First-principles data

* TiNbMoCu5 (P4/mmm): PET-OMat-S (machine-learned potential) elastic tensor component C44 98.16 GPa, Poisson's ratio (Hill) 0.357, polycrystalline longitudinal elastic wave velocity vl 5.114 km/s, polycrystalline transverse sound velocity 2.408 km/s, θD from elastic constants 337.0 K